Calculated properties

Compound; Method; Remark; Result
(In₂O₃)₀.₆₂₅(HfO₂)₀.₃₃₃(Ga₂O₃)₀.₀₄₂ glass; r²SCAN+rVV10; a learned potential made the glass; "material density 7.392 g/cm^3; Young modulus 119 GPa; mean coordination of the cations 5.74; bond length (mean) 2.137 Å; energy of formation -2.24 eV/atom"
(CaO)₀.₄₄₉(SiO₂)₀.₄₂₇(Al₂O₃)₀.₁₂₄ glass; r²SCAN+rVV10; a learned potential made the glass; "material density 2.759 g/cm^3; Young modulus 77.2 GPa; mean coordination of the cations 4.83; bond length (mean) 2.035 Å; energy of formation -3.22 eV/atom"
Co₅₁Ni₁₈Ta₆B₂₅ glass (at.%); r2SCAN meta-GGA; a learned potential made the glass; "material density 9.145 g/cm^3; mean number of nearest neighbours 11.9; bond length (mean) 2.398 Å; energy of formation -0.0440 eV/atom"
(ZnO)₀.₄₈(SnO₂)₀.₃₉(ZrO₂)₀.₁₃ glass; r²SCAN+rVV10; a learned potential made the glass; "material density 6.100 g/cm^3; Young modulus 121 GPa; mean coordination of the cations 5.27; bond length (mean) 2.052 Å; energy of formation -1.98 eV/atom"